Simulation summary

HSE06 ΔSCF gives an O atom (bonded to 2 Si at 1.62 to 1.63 Å with an angle of 147°; 2.3 Å from the defect's centre; 4.5 Å into the amorphous SiO2 from the interface) at an O vacancy (charge 0; 5.6 Å into the amorphous SiO2 from the interface) in a stack of SiO2 on Si0.75Ge0.25(001) strained to Si (remark: atoms' shifts narrowly missed their lab check; one small model of the interface; the alloy is an ordered stand-in) an O 1s CLS vs. the same atom with the defect absent of -0.08 eV.

RPBE//rev-vdW-DF2 predicts that the reaction TiCpCl2* → TiCpCl* + Cl* on Si/Ti-terminated Ti5Si3(0001) (remark: this method puts whole depositions too far uphill; the program warned about an electronic state; an adsorbate's ring lies on the surface, and has nearly left its metal) has a surface reaction energy ΔE, each adsorbate in its own cell of -0.51 eV.

harmonic transition-state theory on r2SCAN+rVV10//rev-vdW-DF2 gives bond cleavage in Br$_2$* to give 2 Br* at the tetragonal WSi$_2$(112) surface terminated by Si atoms (remark: the same calculation in rev-vdW-DF2 missed its lab check on barriers; no saddle, as the path falls straight to the products; a reactant or product has no intact minimum) a log10 of the reverse rate constant in s⁻¹ at 300 °C, per site at unit coverages of -14.5.

HISS gives the O$_\text{N}$-H$_\text{i}$ associate in wurtzite GaN (spin-polarized, total moment 1 μB at charge state +1 and 0 μB at charge state 0, not the lowest-energy structure but a metastable one at charge state +1) (remark: one charge is never the lowest (negative U); the pair isn't bound at some charges) a generalised configuration coordinate offset ΔQ between the +1 and 0 charge states of 2.29 amu^½ Å and a maximum ionic displacement between the +1 and 0 charge states of 0.40 Å.

r2SCAN on r2SCAN+rVV10 geometries predicts that a surface Al atom (bonded to 3 N, and to Cl of the adsorbate; 1.5 Å below the adsorbate-free surface's top heavy atom) beside reacted SiH2Cl2 (split into ClFH2Si (with F from the slab, with no bond to the surface) and Cl (on Al)) on AlN(10-10), with one F on each top Al and one H on each top N (surface coverage 1.08 nm⁻²) (remark: other products may be lower) has an initial-state Bader charge of Al (no core hole) of 2.40 e and a Bader charge of Al with the core hole (hole charge included) of 2.67 e.

transition-state theory on HSE06-D3(BJ)//r2SCAN+rVV10 gives the etch step (*Ge)(*GeH)Ge(OH)2 + H2O(g) + NH3(g) → (*Ge)Ge(OH)3 + *GeH2 + NH3(g) (H2O breaking the Ge-Ge chain bond, with NH3 as the proton's relay; once the site has reacted with 1 H2O) on Ge(110) with a single hydrogen atom chemisorbed on each first-layer germanium atom (cell area 1.36 nm²) (remark: r2SCAN+rVV10 missed its lab check on barriers) a decadic logarithm of the barrier-crossing rate constant in s⁻¹ from the adsorbed state at 25 °C of -15.9, a decadic logarithm of the barrier-crossing rate constant in s⁻¹ from the adsorbed state at 250 °C of -3.9 and a decadic logarithm of the barrier-crossing rate constant in s⁻¹ from the adsorbed state at 600 °C of 2.5.

r2SCAN+rVV10 predicts that a single Fe adatom on monolayer h-BN (remark: this method missed its lab check on barriers) has a lowest hopping diffusion barrier of 0.015 eV.

transition-state theory on rev-vdW-DF2 on r2SCAN+rVV10 geometries gives one HF molecule in borosilicate glass with an atomic ratio B:Si = 4:15 (modeled as Si$_{30}$B$_8$O$_{72}$) (remark: not checked against measurements; the glass is a bond-switching model; may hold only below about 10^3 Pa; uncertain by an order of magnitude or more; a real film may be far more permeable; in some cells one of the path's saddles is unconfirmed, so the barrier may be too low) a 5-cell median of log₁₀ permeability at 25 °C in the dilute limit, with permeability in mol·m/(m²·s·Pa) of -18.0.